Calculated properties

According to binary-encounter-Bethe (BEB) theory on Hartree-Fock orbitals with an ωB97M-V threshold, gaseous Fe(C2Me2)(CO)4 (name: (2-butyne)tetracarbonyliron) (remark: not checked against measurements; its ionization threshold is unsure) has an electron-impact ionization rate coefficient (Maxwellian electrons, kT = 2 eV) of 5.5e-16 m³/s, an electron-impact ionization rate coefficient (Maxwellian electrons, kT = 3 eV) of 3.6e-15 m³/s, an electron-impact ionization rate coefficient (Maxwellian electrons, kT = 5 eV) of 2.2e-14 m³/s and an electron-impact ionization rate coefficient (Maxwellian electrons, kT = 10 eV) of 1.2e-13 m³/s.
At the DFT-HSE06 level, the Ni_i defect in cuprite (Cu2O) (in the lowest form on its migration path) (remark: a rival form or path lies close; not checked against measurements) shows a relaxation volume (charge 0) of 5.8 Å³.
At the ωB97M-V/C-PCM//B3LYP-D4 level, Si-Cl bond breaking on halogen-etched silicon with H2O as the attacking species (Si(SiH3)3-Cl cluster, aq.) (no further explicit waters, etchant at 1 mol/L, direct path with no adduct) (remark: this method missed its lab check; the change with temperature is unreliable) shows a log10 of the Eyring rate per bond in s⁻¹ (80 °C, in pure water) of -3.4 and a log10 of the Eyring rate per bond in s⁻¹ (160 °C, in pure water) of -1.2.
At the DFT-PBEsol level, the band of the O-H stretch of OH bonded to Hf (one mode per cell) at the reacting site before the step O-H* + Ru(EtCp)(dmpd) → O-Ru(EtCp)* + Hdmpd (dmpd = 2,4-dimethylpentadienyl) on (-111) facet of monoclinic HfO2 hydroxylated to 2.3 terminal and 2.3 bridging OH sites per nm² (1.3 nm² cell) shows a mean length of the stretching bonds of 0.972 Å.